1. monoclinic Ra2BaLaPd4 (Pm): r²SCAN magnetic moment 0.00 μB/atom
2. triclinic GdBi17Te17Se18S (P1): r²SCAN+rVV10 (remark: the magnetic order is undecided) magnetic moment 0.13 μB/atom
3. La16Ga8AsN23 (P2): r²SCAN+rVV10 magnetic moment 0.00 μB/atom
4. orthorhombic K6Pd3Br4Cl8 (Amm2): r²SCAN+rVV10 magnetic moment 0.00 μB/atom
5. trigonal BaSc2Hf4Se12 (P-31m): r²SCAN+rVV10 magnetic moment 0.00 μB/atom
6. monoclinic Ti22Ta2O49 (Pm): r²SCAN+U magnetic moment 0.00 μB/atom
7. tetragonal Ba4FeMo3O16 (P-4): r²SCAN+U magnetic moment 0.00 μB/atom
8. cubic Ti3Ni (Pm-3n): r²SCAN (remark: the magnetic order is undecided) magnetic moment 0.00 μB/atom
9. Cu3Sc2GaO6 (P63/mcm): r²SCAN magnetic moment 0.00 μB/atom
10. trigonal Mn4Ta2O9 (P-3c1): r²SCAN+U magnetic moment 0.00 μB/atom
11. trigonal ScCuSb (P3m1): r²SCAN magnetic moment 0.00 μB/atom
12. orthorhombic NaErSiO4 (Pnma): HSE06 (remark: 4f moments left out) magnetic moment 0.00 μB/atom
13. orthorhombic Pt2B (Pnnm): r²SCAN magnetic moment 0.00 μB/atom
14. cubic lithium iron(III) oxide (Fd-3m): r²SCAN+U magnetic moment 1.25 μB/atom
15. rhombohedral Li7CuCo8C32O32 (R3m): r²SCAN magnetic moment 0.00 μB/atom
16. rhombohedral GaTi32O16 (R3m): r²SCAN magnetic moment 0.01 μB/atom
17. trigonal GeSi11C12 (P31m): r²SCAN+rVV10 magnetic moment 0.00 μB/atom
18. orthorhombic HgCd2F6 (Immm): r²SCAN+rVV10 magnetic moment 0.00 μB/atom
19. Li2ZrO3 (Cmmm): r²SCAN magnetic moment 0.00 μB/atom
20. HfTaN2 (P63/mmc): r²SCAN magnetic moment 0.00 μB/atom
21. orthorhombic ordered CdTe0.5Se0.5 (Pna2_1): HSE06 magnetic moment 0.00 μB/atom
22. monoclinic YWN3 (C2/c): HSE06 magnetic moment 0.00 μB/atom
23. tetragonal BaAgCuGeS4 (I-4): HSE06 magnetic moment 0.00 μB/atom
24. rhombohedral LiCeZn7Co15S32 (R3m): r²SCAN magnetic moment 0.00 μB/atom